Calculated properties

With r2SCAN meta-GGA, we obtain for the (Sc$_\text{Hf}$–Si$_\text{Hf}$) defect complex in ferroelectric orthorhombic HfO$_{2}$ (remark: the host may rearrange around Sc_Hf–Si_Hf(+2); the host may rearrange around Sc_Hf(+1)) a binding energy of the complex for Sc$_\text{Hf}^{•}$ + Si$_\text{Hf}^{•}$ -> (Sc$_\text{Hf}$-Si$_\text{Hf}$)$^{••}$ (positive = bound) of 0.17 eV.

With HSE06 hybrid DFT, we obtain for the (O$_\text{F}$–Va$_\text{Ca}$) defect complex in cubic CaF$_{2}$ (Fm-3m) (remark: O_F–v_Ca(-3) may not be converged; O_F–v_Ca can rearrange into a lower defect) a binding energy of the complex for O$_\text{F}$′ + Va$_\text{Ca}$′′ -> (O$_\text{F}$-Va$_\text{Ca}$)′′′ (positive = bound) of -1.77 eV.

With PBE0, we obtain for the (F$_\text{O}$–N$_\text{O}$) defect complex in tetragonal HfSiO$_{4}$ (I4$_{1}$/amd) a binding energy of the complex for F$_\text{O}^{•}$ + N$_\text{O}^{••}$ -> (F$_\text{O}$-N$_\text{O}$)$^{•••}$ (positive = bound) of -0.51 eV, a binding energy of the complex for F$_\text{O}^{•}$ + N$_\text{O}^{•}$ -> (F$_\text{O}$-N$_\text{O}$)$^{••}$ (positive = bound) of -0.13 eV, a binding energy of the complex for F$_\text{O}^{•}$ + N$_\text{O}^{×}$ -> (F$_\text{O}$-N$_\text{O}$)$^{•}$ (positive = bound) of 0.23 eV and a binding energy of the complex for F$_\text{O}^{•}$ + N$_\text{O}$′ -> (F$_\text{O}$-N$_\text{O}$)$^{×}$ (positive = bound) of 0.70 eV.

With HSE06 hybrid DFT, we obtain for the (O$_\text{N}$–Va$_\text{Si}$) defect complex in sinoite (Si$_{2}$N$_{2}$O) (remark: O_N–v_Si can rearrange into a lower defect; a lower state of v_Si(+1) may be missing; v_Si can rearrange into a lower defect) a binding energy of the complex for Fermi level at the valence band maximum (positive = bound) of 0.51 eV.

With r2SCAN meta-GGA, we obtain for the (C$_\text{Ge}$–H$_\text{i}$) defect complex in α-Ge a binding energy of the complex for C$_\text{Ge}^{×}$ + H$_\text{i}$′ -> (C$_\text{Ge}$-H$_\text{i}$)′ (positive = bound) of 1.31 eV.

With r2SCAN meta-GGA, we obtain for Be on B's site next to a vacancy of N in h-BN (P63/mmc) a binding energy of the complex for Be$_\text{B}$′ + Va$_\text{N}^{•}$ -> (Be$_\text{B}$-Va$_\text{N}$)$^{×}$ (positive = bound) of 2.89 eV, a binding energy of the complex for Be$_\text{B}$′ + Va$_\text{N}^{×}$ -> (Be$_\text{B}$-Va$_\text{N}$)′ (positive = bound) of 1.80 eV and a binding energy of the complex for Be$_\text{B}$′ + Va$_\text{N}$′ -> (Be$_\text{B}$-Va$_\text{N}$)′′ (positive = bound) of 0.59 eV.

Calculations on the (Mg$_\text{Ga}$–Si$_\text{Ga}$) defect complex in α-GaN with r2SCAN meta-GGA yield a binding energy of the complex for Mg$_\text{Ga}$′ + Si$_\text{Ga}^{•}$ -> (Mg$_\text{Ga}$-Si$_\text{Ga}$)$^{×}$ (positive = bound) of 0.56 eV.

Calculations on the (Be$_\text{Ga}$–Va$_\text{Ga}$) defect complex in zinc-blende GaAs with HSE06 hybrid DFT (remark: Be_Ga–v_Ga(0) can rearrange into a lower defect; the host may rearrange around Be_Ga–v_Ga(0); Be_Ga–v_Ga can rearrange into a lower defect; v_Ga can rearrange into a lower defect) yield a binding energy of the complex for Be$_\text{Ga}$′ + Va$_\text{Ga}^{×}$ + h⁺ -> (Be$_\text{Ga}$-Va$_\text{Ga}$)$^{×}$ (positive = bound) of 0.27 eV.